Simulation summary

crystal	space group	theory	energy of mixing from CuO and CuS in the P42/mmc structure [meV/atom]
Cu4SO3	I-42m	RPA@r²SCAN	74.13